Cu16MnGa15Se24S8 (P1) by DFT-r2SCAN -> volume 21 Å³/atom
M'-type terbium tantalate by DFT-HSE06 -> volume 12 Å³/atom
Nd5Sb4Te (I4/m) by r2SCAN+rVV10 -> volume 32 Å³/atom
ordered InAs0.875P0.125 (F-43m) by DFT-HSE06 -> volume 28 Å³/atom
Cu12Sb3AsS16 (Amm2) by DFT-HSE06 -> volume 19 Å³/atom
Ag3Sn2 (Pnma) by r2SCAN+rVV10 -> volume 21 Å³/atom
Al31Si16BiTe16 (P2) by HSEsol -> volume 26 Å³/atom
CsIn3O5 (Pnma) by DFT-r2SCAN -> volume 16 Å³/atom